## ZrIrAs (P31m)
r2SCAN meta-GGA results
remark: doubtful: the average over energy may be far from the value at the Fermi level itself, and can even change the other way
electronic density of states near the Fermi level (within about 0.4 eV): 0.559 states/eV per atom

## NbIrCo4 (F-43m), Mn substituting for Co, 1 in 16
DFT-LDA results
electronic density of states near the Fermi level (within about 0.4 eV): 1.466 states/eV per atom
spin polarization P close to the Fermi level: -36.16 %
total magnetization of the cell: 19.18 Bohr magnetons
maximum local spin moment: 2.005 Bohr magnetons

## MgScPtCu (F-43m), neutral vacancy on the Cu sublattice (V_{Cu}), periodic cell with 32 atoms
DFT (PBEsol) results
electronic density of states near the Fermi level (within about 0.4 eV): 0.591 states/eV per atom

## Ba2Pt4Ga3Sb (C222), neutral vacancy on the Ga sublattice (V_{Ga}) (4-fold site), periodic cell with 30 atoms
rMS-RPBEl results
electronic density of states near the Fermi level (within about 0.4 eV): 0.464 states/eV per atom

## TiPt4Au4 (Cm)
r2SCAN meta-GGA results
electronic density of states near the Fermi level (within about 0.4 eV): 0.375 states/eV per atom
mixing enthalpy with respect to I4/mmm TiPt8 and I4/mmm TiAu8: -16.61 meV atom⁻¹

## FrPbSb (C2/m)
BEEF-vdW results
electronic density of states near the Fermi level (within about 0.4 eV): 0.222 states/eV per atom

## Ti3AuN (Cmcm), substitutional P on the N site (P_{N}), 1/6 substitution
vdW-DF results
electronic density of states near the Fermi level (within about 0.4 eV): 0.805 states/eV per atom

## HfTi3Nb2N6 (P4/mmm)
r2SCAN meta-GGA results
electronic density of states near the Fermi level (within about 0.4 eV): 0.406 states/eV per atom

## Ti7MoC4 (R3m)
r2SCAN meta-GGA results
electronic density of states near the Fermi level (within about 0.4 eV): 0.617 states/eV per atom

## Ti2Al (P-62m)
r2SCAN meta-GGA results
electronic density of states near the Fermi level (within about 0.4 eV): 0.731 states/eV per atom

## LaPtSn (P31m), substitutional In on the Sn site (In_{Sn}), 1/9 substitution
r2SCAN meta-GGA results
electronic density of states near the Fermi level (within about 0.4 eV): 0.307 states/eV per atom

## PtSnNb2S8, neutral Pt-on-Nb antisite (site 2 of 2) in a sheet, 36-atom cell
HSE06 hybrid DFT results
electronic density of states near the Fermi level (within about 0.4 eV): 0.140 states/eV per atom

## Zr6CuGa2 (P31m), Ge substituting for Ga, 1 in 12
HSEsol results
remark: doubtful: the cells may differ in a second way, such as a distortion that only some of them made, so their differences needn't come from the stated change
electronic density of states near the Fermi level (within about 0.4 eV): 0.756 states/eV per atom

## Ba3Sr4 (I4/mmm), substitutional K on the Sr site (K_{Sr}) (next to 6 Ba and 8 Sr), 1/20 substitution
DFT (PBEsol) results
electronic density of states near the Fermi level (within about 0.4 eV): 1.377 states/eV per atom

## La2Rh3AuSb4 (C222), substitutional Zr on the La site (Zr_{La}), 1/6 substitution
mTASK results
electronic density of states near the Fermi level (within about 0.4 eV): 0.370 states/eV per atom

## Y4BiTe3 (I4/mmm)
r2SCAN+SOC results
electronic density of states near the Fermi level (within about 0.4 eV): 0.514 states/eV per atom

## Ta4Pt (I4/m)
rVV10 results
electronic density of states near the Fermi level (within about 0.4 eV): 0.762 states/eV per atom

## SrIr4Ga2Ge4 (I-42m)
r2SCAN+SOC results
electronic density of states near the Fermi level (within about 0.4 eV): 0.203 states/eV per atom

## Mg4Pt2PdAu (R-3m), neutral antisite Au on the Pt sublattice (Au_{Pt}), periodic cell with 32 atoms
rev-vdW-DF2 results
electronic density of states near the Fermi level (within about 0.4 eV): 0.325 states/eV per atom

## MnNi5P (P4/mmm), neutral Mn vacancy, 28-atom cell
r2SCAN+rVV10 results
electronic density of states near the Fermi level (within about 0.4 eV): 0.742 states/eV per atom
spin polarization P close to the Fermi level: -9.80 %
total magnetization of the cell: 14.72 Bohr magnetons
maximum local spin moment: 3.813 Bohr magnetons

## SnSi6C4Ge3 (P1), B substituting for Si (site 1 of 6), 1 in 18
DFT (PBEsol) results
electronic density of states near the Fermi level (within about 0.4 eV): 0.162 states/eV per atom

## PtPdSi2 (Pmc21)
DFT-LDA results
electronic density of states near the Fermi level (within about 0.4 eV): 0.263 states/eV per atom

## FeCoSi (P-62m), substitutional Rh on the Co site (Rh_{Co}), 1/9 substitution
r2SCAN meta-GGA results
electronic density of states near the Fermi level (within about 0.4 eV): 0.498 states/eV per atom
spin polarization P close to the Fermi level: -58.39 %
total magnetization of the cell: 27.82 Bohr magnetons
maximum local spin moment: 2.688 Bohr magnetons

## Hf2MoGa5 (I4/mmm)
r2SCAN meta-GGA results
electronic density of states near the Fermi level (within about 0.4 eV): 0.460 states/eV per atom

## Mg2VIn3S8 (R-3m), neutral Mg interstitial, 28-atom cell
HSE06 hybrid DFT results
electronic density of states near the Fermi level (within about 0.4 eV): 0.027 states/eV per atom
spin polarization P close to the Fermi level: 95.57 %
total magnetization of the cell: 6 Bohr magnetons
maximum local spin moment: 2.526 Bohr magnetons

## Ti3Nb3Ir2 (Pmm2)
r2SCAN+D3(BJ) results
electronic density of states near the Fermi level (within about 0.4 eV): 0.821 states/eV per atom

## MnAl2 (Fddd)
DFT-LDA results
electronic density of states near the Fermi level (within about 0.4 eV): 0.722 states/eV per atom
spin polarization P close to the Fermi level: -52.41 %
maximum local spin moment: 1.130 Bohr magnetons

## Mg8Bi (I4/mmm)
optB86b-vdW results
electronic density of states near the Fermi level (within about 0.4 eV): 0.404 states/eV per atom

## HfTaGaC (P-3m1), substitutional Ge on the Ga site (Ge_{Ga}), 1/8 substitution
r2SCAN meta-GGA results
electronic density of states near the Fermi level (within about 0.4 eV): 0.306 states/eV per atom

## Ti6Sn2O (Fm-3m), neutral vacancy on the O sublattice (V_{O}), periodic cell with 36 atoms
HSE06 hybrid DFT results
electronic density of states near the Fermi level (within about 0.4 eV): 0.684 states/eV per atom

## NbMo2Se4Te2, neutral vacancy on the Mo sublattice (V_{Mo}) (next to 6 Se) in a sheet, periodic cell with 27 atoms
HSE06 hybrid DFT results
electronic density of states near the Fermi level (within about 0.4 eV): 0.313 states/eV per atom

## La8P4S3 (C2/m), neutral vacancy on the La sublattice (V_{La}) (next to 3 P and 3 S), periodic cell with 30 atoms
DFT-LDA results
electronic density of states near the Fermi level (within about 0.4 eV): 0.567 states/eV per atom